When S$_{P}$ in Nb$_2$CP MAX phase (1 out of 8) is calculated with DFT-r2SCAN, the lattice constant a is 3.308 Å, the lattice constant c is 11.53 Å, the mean distance from the doped site to its 6 nearest neighbours is 2.606 Å and the change in volume per atom is 0.082 %. When cubic TiH$_2$ (111) (slab thickness = 23.0 Å) is calculated with SevenNet-l3i5 (machine-learned potential), the surface energy is 0.83 J/m2. When Cd8 S1 Se1 Te6 (#25) is calculated with MACE-MPA-0+D3(BJ) (machine-learned potential), the shear modulus (Hill average) is 11.80 GPa, the Young's modulus (Hill average) is 32.35 GPa, the Poisson's ratio (Hill average) is 0.371, the longitudinal speed of sound in a polycrystal is 3.204 km/s, the transverse speed of sound in a polycrystal is 1.449 km/s and the elastic Debye temperature is 152.0 K. When Zr$_3$Ru$_3$VSi$_2$ (P$\bar{6}$2m, hexagonal) is calculated with DFT-PBE (remark: doubtful: the cell and its end members may not have kept one structure), the energy of mixing from ZrRuSi and ZrRuV in the P-62m structure is -34.56 meV/atom. When a sheet of WSeTe is calculated with DFT-PBE (remark: doubtful), the electron affinity is 3.93 eV. When V$_{O}^{0}$ (next to 3 Al and 1 Ga) in monoclinic GaAlO$_3$ (30-atom supercell, referenced to the pure elements) is calculated with DFT (LDA), the formation energy is 5.96 eV. When In$_3$Sb$_2$P (I$\bar{4}$m2, tetragonal) is calculated with DFT-r2SCAN (remark: doubtful: the cell and its end members may not have kept one structure), the energy of mixing from InSb and InP in the F-43m structure is 45.83 meV/atom. We ran DFT-PBE on the (010) surface of IrPtGeSi (P21/m) (7.3 Å film) and found that its mean distance to the nearest neighbour is 2.398 Å, its distance between the film's outermost nuclei is 5.714 Å and its shortest distance between two atoms is 2.350 Å. We ran RPBE on ordered InSe$_{0.5}$S$_{0.5}$ (100) (Pmn2$_1$, orthorhombic) (slab thickness = 8.1 Å) and found that its electron affinity is 4.29 eV. We ran DFT-r2SCAN on ordered Ge$_{0.75}$Si$_{0.25}$O$_2$ (C2, monoclinic) and found that its formation energy is -2.08 eV/atom. When a neutral H interstitial in Ge2SiN4 (Cc) (28-atom cell, from the pure elements) is calculated with PET-MAD-S 1.6 (machine-learned potential), the formation energy is 0.30 eV. When cubic CdSe (110) (F$\bar{4}$3m, cubic) (slab thickness = 6.5 Å) is calculated with DFT-r2SCAN, the surface energy is 0.39 J/m2.